Calculated properties

We ran r2SCAN on NaCl-type strontium telluride (gap: own, wavelength: 450, thickness: 500) and found that its computed blueshift of the optical absorption onset from the electronic band gap is 0.74 eV, its computed Kane energy parameter of the lowest vertical band-to-band transition is 4.77 eV, its real refractive index (450 nm) is 2.89 and its birefringence Δn at 450 nm is 0.000. When it is measured, the refractive index is 2.408 (at 589 nm).

We ran an independent-particle absorption spectrum (r2SCAN+rVV10, shifted to G0W0's gap) on magnesium indium selenide (Fd-3m) (gap: G0W0, wavelength: 480, thickness: 500) and found that its computed blueshift of the optical absorption onset from the electronic band gap is 0.42 eV, its real refractive index (480 nm) is 3.00 and its birefringence Δn at 480 nm is 0.000.